r2SCAN gives the AlIn₂N₃(310) surface in Cmc2₁ a surface formation energy of 1.72 J/m2. r2SCAN+rVV10 gives the β-tellurium monoiodide(315̄) surface a surface formation energy of 0.20 J/m2. r2SCAN predicts that the ordered ScTe₀.₅S₀.₅(022̄1) surface in R3m has a surface formation energy of 0.88 J/m2. r2SCAN gives the (20-1) surface of Fe6Ga in C2/m a surface formation energy of 2.38 J/m2. r2SCAN predicts that a (110) slab of sodium tetrathiostannate (Na₄SnS₄) in P4̄2₁c has a surface formation energy of 0.27 J/m2. r2SCAN gives the NbHf₄ScSi₄(101̄) surface in Pm a surface formation energy of 2.27 J/m2. r2SCAN predicts that the (310) surface of tetragonal Fe2B in I4/mcm has a surface formation energy of 2.98 J/m2. r2SCAN gives the As₂TeSe₂(201) surface in C2/m a surface formation energy of 0.08 J/m2.